Q: What does MS2 give for TaPdGe (P6_3mc)?
A: The calculated band gap Eg is 0.0 eV.